Calculated properties

* Ni2Sc2Ge (space group C2/c, monoclinic): r²SCAN elastic tensor component C11 198 GPa, elastic tensor component C12 94.0 GPa, elastic tensor component C13 104 GPa, elastic tensor component C22 154 GPa, elastic tensor component C23 105 GPa, elastic tensor component C33 159 GPa
* Au6MgBa2Si (space group R-3m, rhombohedral): r²SCAN elastic tensor component C11 109 GPa, elastic tensor component C12 54.4 GPa, elastic tensor component C13 51.0 GPa, elastic tensor component C33 82.3 GPa, elastic tensor component C44 16.1 GPa, elastic tensor component C14 -5.9 GPa
* InAsO4 (space group Pnma, orthorhombic): r²SCAN elastic tensor component C44 53.7 GPa, elastic tensor component C55 33.9 GPa, elastic tensor component C66 56.7 GPa
* Mn5CoO12 (space group C2/m, monoclinic): r²SCAN+U+rVV10 elastic tensor component C44 12.7 GPa, elastic tensor component C55 12.7 GPa, elastic tensor component C66 149 GPa, elastic tensor component C15 -5.3 GPa, elastic tensor component C25 5.3 GPa, elastic tensor component C35 0.0 GPa
* Al3Fe4V2 (space group P-3m1, trigonal): r²SCAN elastic tensor component C11 297 GPa, elastic tensor component C12 88.6 GPa, elastic tensor component C13 45.6 GPa, elastic tensor component C33 343 GPa, elastic tensor component C44 77.7 GPa, elastic tensor component C14 33.4 GPa
* AlPtPdY (space group P-3m1, trigonal): r²SCAN elastic tensor component C11 192 GPa, elastic tensor component C12 112 GPa, elastic tensor component C13 85.3 GPa, elastic tensor component C33 166 GPa, elastic tensor component C44 46.5 GPa, elastic tensor component C14 -0.5 GPa
* Bi3In3Ca2 (space group Pmmm, orthorhombic): r²SCAN+rVV10 elastic tensor component C44 10.4 GPa, elastic tensor component C55 16.7 GPa, elastic tensor component C66 19.0 GPa
* KNiGa2(PO4)3·2H2O (space group C2/c, monoclinic): r²SCAN+U elastic tensor component C44 34.4 GPa, elastic tensor component C55 44.1 GPa, elastic tensor component C66 37.3 GPa, elastic tensor component C15 -20.3 GPa, elastic tensor component C25 8.9 GPa, elastic tensor component C35 -3.5 GPa
* Sn2IrSr (space group Cmcm, orthorhombic): r²SCAN elastic tensor component C11 148 GPa, elastic tensor component C12 37.9 GPa, elastic tensor component C13 79.7 GPa, elastic tensor component C22 77.4 GPa, elastic tensor component C23 32.0 GPa, elastic tensor component C33 117 GPa
* ThAs2 (space group Pnma, orthorhombic): r²SCAN elastic tensor component C11 151 GPa, elastic tensor component C12 65.1 GPa, elastic tensor component C13 66.4 GPa, elastic tensor component C22 166 GPa, elastic tensor component C23 54.8 GPa, elastic tensor component C33 167 GPa
* Fe3CrNb2 (space group R-3m, rhombohedral): r²SCAN elastic tensor component C11 302 GPa, elastic tensor component C12 122 GPa, elastic tensor component C13 94.3 GPa, elastic tensor component C33 284 GPa, elastic tensor component C44 77.8 GPa, elastic tensor component C14 11.2 GPa
* Fe2NbV3P6O24 (space group P1, triclinic): r²SCAN+U elastic tensor component C45 -3.0 GPa, elastic tensor component C46 1.1 GPa, elastic tensor component C56 -1.3 GPa
* Y2GeAs (space group Cmcm, orthorhombic): r²SCAN elastic tensor component C11 153 GPa, elastic tensor component C12 38.5 GPa, elastic tensor component C13 72.2 GPa, elastic tensor component C22 163 GPa, elastic tensor component C23 25.2 GPa, elastic tensor component C33 145 GPa
* dehydroxylated pyrophyllite (Al2Si4O11): r²SCAN+rVV10 elastic tensor component C45 2.6 GPa, elastic tensor component C46 0.5 GPa, elastic tensor component C56 0.3 GPa
* ZrY2O5 (space group Pnma, orthorhombic): r²SCAN elastic tensor component C44 102 GPa, elastic tensor component C55 102 GPa, elastic tensor component C66 103 GPa
* IrBiBa2O6 (space group P-1, triclinic): r²SCAN elastic tensor component C24 6.9 GPa, elastic tensor component C25 -12.1 GPa, elastic tensor component C26 5.3 GPa, elastic tensor component C34 -5.0 GPa, elastic tensor component C35 4.4 GPa, elastic tensor component C36 -8.6 GPa
* La6Au2ON (space group P21/c): r²SCAN+rVV10 elastic tensor component C11 109 GPa, elastic tensor component C12 58.1 GPa, elastic tensor component C13 54.7 GPa, elastic tensor component C22 111 GPa, elastic tensor component C23 58.0 GPa, elastic tensor component C33 107 GPa
* Ni3TiP4O16 (space group Pm, monoclinic): r²SCAN+U elastic tensor component C11 139 GPa, elastic tensor component C12 11.9 GPa, elastic tensor component C13 40.8 GPa, elastic tensor component C22 166 GPa, elastic tensor component C23 11.8 GPa, elastic tensor component C33 152 GPa
* C4H5ON2I (space group P-1): r²SCAN+rVV10 elastic tensor component C45 -0.5 GPa, elastic tensor component C46 3.3 GPa, elastic tensor component C56 -1.8 GPa
* HfSc2MgS6 (space group R3, rhombohedral): r²SCAN elastic tensor component C15 -0.9 GPa
* Ag3RhF6 (space group C2/m): r²SCAN elastic tensor component C44 5.7 GPa, elastic tensor component C55 25.3 GPa, elastic tensor component C66 10.0 GPa, elastic tensor component C15 -20.1 GPa, elastic tensor component C25 -13.3 GPa, elastic tensor component C35 -17.1 GPa
* C10H12O3N2 (space group P1, triclinic): r²SCAN+rVV10 elastic tensor component C11 31.7 GPa, elastic tensor component C12 11.5 GPa, elastic tensor component C13 3.1 GPa, elastic tensor component C22 19.2 GPa, elastic tensor component C23 6.0 GPa, elastic tensor component C33 25.7 GPa
* AlMg2La8 (space group C2/m, monoclinic): r²SCAN elastic tensor component C46 11.4 GPa
* Zr3NiIr2ZnAl2 (space group Amm2): r²SCAN elastic tensor component C44 70.8 GPa, elastic tensor component C55 96.0 GPa, elastic tensor component C66 94.6 GPa